First-principles data

Within HSE06, Pd2Si5GeP4 (P1) (-3% uniaxial strain along [010]) is found to have a theoretical band gap of 0.48 eV.
Within HISS, CrGeF₄ (C2/c) (under an applied pressure of 3 GPa) is found to have a theoretical band gap of 4.06 eV.
EuMgSb (I4/mmm) was studied in HSE06, where its theoretical band gap equals 0.00 eV.
Sr₄SnS₅ (I4/m) was studied in MS-PBEl, where its theoretical band gap equals 1.84 eV.
C₂H₄N₂S₂ (P2₁/c) (under an applied pressure of 4 GPa) was studied in LDA, where its theoretical band gap equals 1.94 eV.
Within r2SCAN, NaRhF6 (R-3) (-0.5% biaxial strain in the (0001) plane) is found to have a theoretical band gap of 0.00 eV.
cubic Laves phase Au₂Pb (biaxially strained by -1% in the (001) plane) was studied in HSE06, where its theoretical band gap equals 0.00 eV. In the lab, unstrained Au2Pb (Fd-3m) shows a band gap of 0 eV (a metal, no gap).
Within HSE06, CdHgZn₆Te₈ (Cm) is found to have a theoretical band gap of 1.52 eV.
Within MVS, BiAs2SbSe2Te4 (Pm) is found to have a theoretical band gap of 0.54 eV.
Within HSE06, La₃Ru₂Ge₃ (C2/m) (+2% biaxial strain in (010), no Poisson relaxation) is found to have a theoretical band gap of 0.00 eV.
ZrNbC₂ (P4/mmm) was studied in r2SCAN, where its theoretical band gap equals 0.00 eV.
Ir₄Mn (C2/m) (under an applied pressure of 2 GPa) was studied in rMS-RPBEl, where its theoretical band gap equals 0.00 eV.
Ca2CrVO6 (C2/m) was studied in HSE06, where its theoretical band gap equals 1.87 eV.
Within r2SCAN, Hf₅ZrN₂ (C2) is found to have a theoretical band gap of 0.00 eV.
Within mBEEF, Ag₄In₂SnSb (Pm) is found to have a theoretical band gap of 0.00 eV.
Hg₂Be₂S₃Te (P4mm) was studied in HSE06, where its theoretical band gap equals 0.00 eV.
Sn₃Se₄Te₂ (Cm) (under an applied pressure of 4.5 GPa) was studied in rev-vdW-DF2, where its theoretical band gap equals 0.00 eV.
Within r2SCAN, Zr₄TiIn₅ (P4/mmm) is found to have a theoretical band gap of 0.00 eV.
Within HSE06, HgZnO₂ (R3̄m) (biaxially strained by -0.8% in the (101̄0) plane) (remark: doubtful: a label or description may not fit the structure that was computed) is found to have a theoretical band gap of 2.42 eV.
Pt3Se4Te2 (Cm) (at 6 GPa) was studied in rMS-RPBEl, where its theoretical band gap equals 0.00 eV.
ScBi (Pm3̄m) was studied in HSE06, where its theoretical band gap equals 0.00 eV.
Within HSE06, TiNbV₂N₄ (P4/mmm) (at the lattice parameters of ZrNbV₂N₄) is found to have a theoretical band gap of 0.00 eV.
Zn₂Ge₂AsP₂Sb (P1) was studied in HSE06, where its theoretical band gap equals 1.25 eV.
Within HSE06, CO₂ (Pbcn) is found to have a theoretical band gap of 8.47 eV.
Within GW (G0W0 from r2SCAN), Na₄GaBr₅ (C2/m) (at the lattice parameters of Na₄GaI₅) is found to have a theoretical band gap of 5.58 eV.
Sr₃In₃Ge₂NbO₁₄ (P321) was studied in HSE06, where its theoretical band gap equals 4.41 eV.
Ti₃O (R32) (under an applied pressure of 4 GPa) was studied in MS-PBEl, where its theoretical band gap equals 0.00 eV.
Within HSE06, WRu₆Si₅ (Cmmm) is found to have a theoretical band gap of 0.00 eV.
Hf₂Ir₂Co₂ZnIn (P4̄m2) was studied in r2SCAN, where its theoretical band gap equals 0.00 eV.
V₅CuFe₄ (P4/mmm) was studied in r2SCAN (remark: doubtful: it relaxed to a cell whose proportions differ from the given one's by over 8%), where its theoretical band gap equals 0.00 eV.
Within HSE06, GeSnC (F222) is found to have a theoretical band gap of 0.00 eV.
Within SCAN+rVV10, SiSb₂Te₄ (R3̄m) (R3̄m-ordered, unlike-pair fraction 40%) (remark: doubtful: the gap is so narrow that the bands may be crossed or inverted) is found to have a theoretical band gap of 0.13 eV.